{"formula": "amorphous Ga2O3", "case": "O atom (bonded to 3 Ga; 3.04 Å from the defect) at an O vacancy (charge 0; the missing O was bonded to 2 Ga; nearest metals Ga at 1.4 Å, Ga at 1.6 Å, Ga at 2.7 Å, Ga at 3.6 Å and Ga at 3.6 Å)", "xc": "LAK on r2SCAN geometries", "remark": "such values missed their lab check; a learned potential made the glass", "NQCC C_Q for ¹⁷O [MHz]": 6.27}
{"formula": "rhombohedral Bi₂Te₃", "case": "interstitial manganese", "xc": "DD-RSH-CAM", "remark": "this charge state isn't settled", "d_NN(Mn–Te) at q = +2 [Å]": 2.92}
{"formula": "amorphous In-Ga-Zn-O (In:Ga:Zn = 2:3:1)", "case": "Ga atom (bonded to 5 O; 2.61 Å from the defect) at an O vacancy (charge +2; the missing O was bonded to 1 In, 1 Ga and 1 Zn; nearest metals Zn at 2.3 Å, In at 2.4 Å, Ga at 2.6 Å, In at 3.0 Å and In at 3.2 Å)", "xc": "r2SCAN", "remark": "such values missed their lab check; a learned potential made the glass; includes a lasting rearrangement of the glass", "C_Q (e²qQ/h) of ⁷¹Ga [MHz]": -15.7, "asymmetry η_Q of the quadrupole coupling tensor": 0.73}
{"formula": "surface-chlorinated monoclinic HfO₂(-111), Cl coverage 2.3 terminal + 6.9 bridging per nm²", "case": "recoil ejection of HfCl from the surface, kick along the outward normal to the group HfCl as a whole with ligands that it shared with its neighbours, which has 6 Hf-O, 1 Hf-Cl and 1 Cl-Hf bonds to the surface and whose Hf lies 2.88 Å below the highest atom, 1.31 nm² cell at 0 K", "xc": "r2SCAN molecular dynamics", "remark": "not checked against measurements; it probably comes clear as an ion, and the cost of making it neutral is counted; may be off, as the trajectory didn't conserve energy well; it passes close to another atom; the threshold for a recoil of one of its atoms alone could be quite different", "threshold recoil energy at which the Hf leaves as HfCl₃O [eV]": 15.6}